First-principles data

MgO5Ti2 in Cmc2_1, orthorhombic | r²SCAN | calculated density 3.67 g/cm3 | formation energy with respect to competing phases 23 meV atom⁻¹ | cohesive energy Ec 6.41 eV/atom [experiment: MgO5Ti2 (Cmcm): density 3.58 g/cm³]
AsCu2NaSe4 in I-42m, tetragonal | r²SCAN | calculated density 4.77 g/cm3 | formation energy with respect to competing phases 47 meV atom⁻¹ | cohesive energy Ec 3.11 eV/atom